At the DFT-LDA level, B2 TiPd in Pm-3m (at 7.5 GPa) shows an electronic density of states near the Fermi level (within about 0.2 eV) of 1.454 states/eV per atom and a ⟨vF⟩ of 3.842 10⁵ m/s. According to AM05, Ca2Au4GaGe3 in P-4m2 (at 2 GPa) (remark: doubtful: the average over energy may be far from the value at the Fermi level itself, and can even change the other way) has an electronic density of states near the Fermi level (within about 0.2 eV) of 0.383 states/eV per atom. According to BEEF-vdW, tetragonal Fe₆TlSn in P4/mmm (magnetic ordering: ferromagnetic) has an electronic density of states near the Fermi level (within about 0.2 eV) of 0.927 states/eV per atom, a spin polarization around the Fermi energy of -51.06 % and a largest on-site spin moment of 2.562 μ_B. At the MS1 level, tetragonal VCoGe₂ in P4/nmm shows an electronic density of states near the Fermi level (within about 0.2 eV) of 0.648 states/eV per atom. According to HSE, Mg2PtPd3 in Cmmm (+2.25% biaxial strain in the (001) plane) has an electronic density of states near the Fermi level (within about 0.2 eV) of 0.263 states/eV per atom, a strain energy Es of 2.773 meV atom⁻¹ and a mean in-plane stress (negative in compression) of 1.393 GPa. According to r²SCAN, hexagonal YPdGa in P6̄2m (-1.6% (0001) biaxial strain) (remark: doubtful) has an electronic density of states near the Fermi level (within about 0.2 eV) of 0.647 states/eV per atom and a strain energy Es of 4.665 meV atom⁻¹. According to DFT-LDA, tetragonal La₂P in I4/mmm (-2.25% biaxial strain parallel to (001), zero out-of-plane strain) has an electronic density of states near the Fermi level (within about 0.2 eV) of 1.118 states/eV per atom, a strain energy Es of 14.06 meV atom⁻¹ and a mean in-plane stress (negative in compression) of -4.143 GPa. According to HSEsol, tetragonal PdAuSn₄ in P4/mmm has an electronic density of states near the Fermi level (within about 0.2 eV) of 0.313 states/eV per atom. According to GGA-PBEsol, Ir2Cu3Al3 in P3m1 (+1.5% biaxial strain in the (0001) plane, other dimensions held) has an electronic density of states near the Fermi level (within about 0.2 eV) of 0.321 states/eV per atom and a strain energy Es of 6.719 meV atom⁻¹. According to BEEF-vdW, trigonal Hf₃Co₂NiSi₃ in P3m1 has an electronic density of states near the Fermi level (within about 0.2 eV) of 0.317 states/eV per atom. According to OFR2, orthorhombic RuCoNi₂ in Imm2 (+1.5% [001] uniaxial strain) has an electronic density of states near the Fermi level (within about 0.2 eV) of 1.212 states/eV per atom, a ⟨vF⟩ of 2.493 10⁵ m/s, a spin polarization around the Fermi energy of -22.98 % and a largest on-site spin moment of 1.676 μ_B. According to DFT-LDA, tetragonal Co₂ZrSi₂ in I4/mmm has an electronic density of states near the Fermi level (within about 0.2 eV) of 0.513 states/eV per atom. According to r²SCAN, Sc2In in I4/mmm has an electronic density of states near the Fermi level (within about 0.2 eV) of 1.124 states/eV per atom and a ⟨vF⟩ of 2.353 10⁵ m/s. According to MS0, B2 indium(III) phosphide has an electronic density of states near the Fermi level (within about 0.2 eV) of 0.551 states/eV per atom and a ⟨vF⟩ of 9.753 10⁵ m/s. At the TM level, RhMn in Pm-3m shows an electronic density of states near the Fermi level (within about 0.2 eV) of 0.721 states/eV per atom, a ⟨vF⟩ of 4.233 10⁵ m/s, a spin polarization around the Fermi energy of 81.36 % and a largest on-site spin moment of 3.470 μ_B. In the lab, RhMn (tetragonal CuAu (L1_0) type, P4/mmm) shows an ordered moment of 2.3 μB (for Mn, 77 K, neutron diffraction). At the r2SCAN-L level, hexagonal HfCuSn in P6₃/mmc shows an electronic density of states near the Fermi level (within about 0.2 eV) of 0.350 states/eV per atom.